{"compound": "Cu5In", "space_group": "P-6m2, hexagonal", "method": "optB86b-vdW", "energy of formation [eV/atom]": 0.21}
{"compound": "MoNbSi6Ta", "space_group": "P2, monoclinic", "method": "PBEsol", "volume [Å³/atom]": 14.0}
{"compound": "HfMgNi4", "space_group": "F-43m, cubic", "method": "PBEsol", "lowest optical phonon at the zone centre (negative if imaginary) [cm⁻¹]": 114.6, "electron-phonon coupling constant λ": 0.272, "electrons' mean free path at 300 K [nm]": 5.781}
{"compound": "PtS2SeSn", "space_group": "C2/m, monoclinic", "method": "DD-r2SCANH", "theoretical smallest direct gap [eV]": 2.125}
{"compound": "AgSe2Y", "space_group": "C2, monoclinic", "method": "PBEsol", "transverse speed of sound in a polycrystal [km/s]": 1.825, "elastic Debye temperature [K]": 212.3}
{"compound": "F6FePb", "space_group": "R-3, rhombohedral", "method": "HSE06", "largest spin moment on one atom [μB]": 4.200}
{"compound": "ZnSe", "space_group": "R3m", "system": "+2% biaxial strain in the (0001) plane", "method": "PBEsol", "energy relative to the unstrained cell [meV/atom]": 7.057, "mean in-plane stress, positive in tension [GPa]": 2.462}
{"compound": "AsAuSn", "space_group": "C2, monoclinic", "method": "r2SCAN", "volume [Å³/atom]": 25.1}
{"compound": "FeNNi2Pt", "space_group": "P4/mmm, tetragonal", "method": "MACE-MPA-0 (machine-learned potential)", "remark": "not the ground state", "volume [Å³/atom]": 11.0}
{"compound": "Al3CuPt4", "space_group": "P4/mmm, tetragonal", "method": "MACE-MPA-0 (machine-learned potential)", "volume [Å³/atom]": 14.5}
{"compound": "C2CaN4Zn", "space_group": "R-3m, rhombohedral", "system": "superlattice period 1 + 1", "method": "PBEsol", "volume [Å³/atom]": 12.3}
{"compound": "AlInMg4Pt2", "space_group": "P-6m2, hexagonal", "method": "PBEsol", "remark": "without LO-TO splitting", "top optical phonon [cm-1]": 309}